A (113) slab of NbPd6Au intermetallic (P4/mmm) was studied in r2SCAN meta-GGA, where its surface energy σ equals 1.71 J/m².
Within r2SCAN meta-GGA, a (111) slab of gold(III) oxide (Fdd2) (remark: may be polar) is found to have a surface energy σ of 0.89 J/m².
Within r2SCAN meta-GGA, a (111) slab of hafnium silicide Hf5Si4 (P41212) is found to have a surface energy σ of 2.17 J/m².
Within r2SCAN+rVV10, a (22-1) slab of mercury beryllium telluride Hg2BeTe3 (Cc) is found to have a surface energy σ of 0.40 J/m².
The (211) surface of Tl2PbO4 (Fd-3m) was studied in r2SCAN meta-GGA (remark: may be polar), where its surface energy σ equals 0.58 J/m².
Within r2SCAN+rVV10, a (101) slab of samarium lead telluride Sm2PbTe (I41/amd) is found to have a surface energy σ of 0.92 J/m².
Within r2SCAN+rVV10, a (20-3) slab of La5Te5S2 (C2/m) is found to have a surface energy σ of 0.62 J/m².
Within r2SCAN+rVV10, a (010) slab of lithium thallium cadmium selenide LiTlCdSe3 (Cm) is found to have a surface energy σ of 0.45 J/m².
A (201) slab of scandium nickel phosphide ScNi4P2 (P42/mnm) (NM calculation) was studied in r2SCAN meta-GGA, where its surface energy σ equals 1.87 J/m².
Within r2SCAN+U, a (013) slab of Rh2TeO6 (Pnnm) is found to have a surface energy σ of 1.48 J/m².
A (10-10) slab of ordered Sc1.5Al0.5N (P63/mmc) was studied in r2SCAN meta-GGA, where its surface energy σ equals 1.38 J/m².
A (001) slab of Nd2Co3Al9 intermetallic (Cmcm) (NM calculation) was studied in r2SCAN meta-GGA, where its surface energy σ equals 1.56 J/m².